Simulation summary

Task: estimate the HSE06 result for lutetium at the hafnium position adjacent to fluorine at the oxygen position in m-HfO2 (O site with Hf coordination number 3 and average bond distance 2.08 Å, supercell moment 1 μB for charge +1, 0 μB for charge 0) (remark: the host also self-traps holes; such energies were too low in their lab check).
Answer: E_opt (vertical), hole photoionization to the valence band from charge +1 1.55 eV